Simulation summary

With OFR2, we obtain for NbWSe2Te2 (Cm) an average DOS within approximately ±0.4 eV of the Fermi level of 0.605 states/eV per atom.
With rMS-RPBEl, we obtain for V8Mo3 intermetallic (C2/m) an average DOS within approximately ±0.4 eV of the Fermi level of 1.195 states/eV per atom.
Calculations on a Cr substitutional on Mn in Mn2Al5 intermetallic (R-3m) (1-in-8 replacement) with HSE06 yield an average DOS within approximately ±0.4 eV of the Fermi level of 0.289 states/eV per atom.
Calculations on a Be substitutional on Sn in MnSn2 intermetallic (I4/mcm) (1-in-16 replacement) with r²SCAN+rVV10 yield an average DOS within approximately ±0.4 eV of the Fermi level of 0.574 states/eV per atom, a spin polarisation in the vicinity of the Fermi level of -27.46 %, a total spin moment ms of the cell of 24.25 μ_B and a maximum spin magnetic moment on a single atom of 3.406 μ_B.
Calculations on a neutral Cu-on-Sc antisite in Mg2ScCu (P4mm) (32-atom cell) with HSE06 yield an average DOS within approximately ±0.4 eV of the Fermi level of 0.430 states/eV per atom.
With r²SCAN+SOC, we obtain for a neutral H interstitial defect in Pd3Sn intermetallic (I4/mmm) (periodic cell with 32 atoms) an average DOS within approximately ±0.4 eV of the Fermi level of 0.357 states/eV per atom.
With r²SCAN, we obtain for ZrNi4P2 (zirconium nickel phosphide) (P4_2/mnm) an average DOS within approximately ±0.4 eV of the Fermi level of 0.679 states/eV per atom.
Calculations on La3Pd2Ag intermetallic (R-3c) with rev-vdW-DF2 yield an average DOS within approximately ±0.4 eV of the Fermi level of 0.910 states/eV per atom.